Computed values

Q: What does DD-r2SCANH with spin-orbit coupling give for PbFCl-type CaBrF (P4/nmm, #129)?
A: The E<sub>g</sub>^dir − E<sub>g</sub> (DD-r2SCANH) is 0.00 eV.

Task: estimate the DD-r2SCANH with spin-orbit coupling result for Li<sub>2</sub>BaTiO<sub>4</sub> (Ama2, #40).
Answer: E<sub>g</sub>^dir − E<sub>g</sub> (DD-r2SCANH) 0.02 eV

Q: What does DD-r2SCANH with spin-orbit coupling give for CsCu<sub>3</sub>S<sub>2</sub> (P-3m1, #164)?
A: The E<sub>g</sub>^dir − E<sub>g</sub> (DD-r2SCANH) is 0.37 eV.

Q: What does DD-r2SCANH with spin-orbit coupling give for LaYN<sub>2</sub> (R-3m, #166)?
A: The E<sub>g</sub>^dir − E<sub>g</sub> (DD-r2SCANH) is 0.00 eV.